The Al-Ti pair (Al_Hf–Ti_Hf) in polar orthorhombic hafnium oxide (Pca2_1) (charge 0, spin 1/2, about C1 symmetry, nucleus: O with 1 Al at 2.01 Å, 2 Hf at 2.05 to 2.17 Å and 1 O at 2.26 Å, 2.26 Å from the atom with the most spin) was studied in DD-PBE0 on HSE06 geometries (remark: a lower, rearranged state exists; the electron may be partly the host's own), where its isotropic part of the ¹⁷O hyperfine tensor equals -55.1 MHz, its A_dip(¹⁷O) (A∥ = A_iso + 2A_dip) equals -39.3 MHz, its eQV_zz/h at the ¹⁷O nucleus equals -2.77 MHz and its net spin within the atom's Voronoi cell equals 0.236 electrons.